First-principles data

Crystal; Symmetry; System; Method; Theoretical widest gap near the Fermi level [eV]; Theoretical gap between filled and empty levels [eV]
AgBC4N4; P-43m; Re substituting for Ag, 1 in 4; DFT (PBEsol); 1.334; 0.000